First-principles data

- Zr<sub>2</sub>Ta<sub>2</sub>NbCo [C2/m, #12]: DFT (r2SCAN) mean bond length between the Co site and its 6 nearest neighbours 2.634 Å
- TiWCo<sub>2</sub>Si<sub>4</sub> [P2/m, #10]: DFT (r2SCAN) mean bond length between the Co site and its 6 nearest neighbours 2.374 Å